Computed values

When a Zn atom (neighbours O at 2.02, 2.04, 2.04 and 2.13 Å; H at 1.67 Å; nearest metal Zn at 2.82 Å; 1.66 Å from the defect) at interstitial H (charge -1; as H on metal; nearest metals Zn at 1.7 Å, In at 1.9 Å, Zn at 2.3 Å, Zn at 2.9 Å and Ga at 3.1 Å) in amorphous In-Ga-Zn-O (In:Ga:Zn = 1:1:2) is calculated with HSE06 ΔSCF on r2SCAN geometries (remark: not checked against measurements; a learned potential made the glass; usually not the lowest form at this charge; includes a lasting rearrangement of the glass; without the cell's charged background, about 0.2 eV higher per unit of positive charge), the ΔBE(Zn 2p) relative to the Zn mean in the defect-free film is -0.11 eV.
We ran r²SCAN on an In atom (bonded to 5 O; 4.00 Å from the defect) at an O vacancy holding one H (charge -1; as H on metal; the missing O was bonded to 3 In; nearest metals In at 2.1 Å, In at 2.1 Å, In at 2.2 Å, Ga at 3.3 Å and In at 3.3 Å) in amorphous In-Ga-Zn-O (In:Ga:Zn = 2:1:2) (remark: such values missed their lab check, which had only other elements; a learned potential made the glass; metals trap two of the electrons, and in HSE06 such forms are almost never as stable as charge +1) and found that its ¹¹⁵In NQCC (C_Q) is 229 MHz and its EFG asymmetry parameter η is 0.76.